Simulation summary

Hf₄ZrZn₅ (P4/mmm, no. 123)
functional: DFT (r2SCAN)
principal EFG component V_zz at the Zr site: -0.64 ×10²¹ V/m²
asymmetry parameter of the electric field gradient at Zr: 0.00
Zr quadrupolar coupling magnitude: 2.71 MHz
maximum zirconium nuclear quadrupole resonance (NQR) frequency: 0.813 MHz

SrPb(CN₂)Cl₂ (Cm, no. 8)
functional: DFT (r2SCAN)
principal EFG component V_zz at the Sr site: 0.81 ×10²¹ V/m²
asymmetry parameter of the electric field gradient at Sr: 0.77
Sr quadrupolar coupling magnitude: 5.96 MHz
maximum strontium nuclear quadrupole resonance (NQR) frequency: 0.945 MHz
principal EFG component V_zz at the Pb site: 9.58 ×10²¹ V/m²
asymmetry parameter of the electric field gradient at Pb: 0.82

Fr2Na3Br5 (C2/m)
functional: r2SCAN+rVV10
principal EFG component V_zz at the Fr site: -7.90 ×10²¹ V/m²
asymmetry parameter of the electric field gradient at Fr: 0.03

ScPd₅Au₆ (Immm, no. 71)
functional: DFT (r2SCAN)
principal EFG component V_zz at the Sc site: 0.89 ×10²¹ V/m²
asymmetry parameter of the electric field gradient at Sc: 0.93
Sc quadrupolar coupling magnitude: 4.75 MHz
maximum scandium nuclear quadrupole resonance (NQR) frequency: 0.923 MHz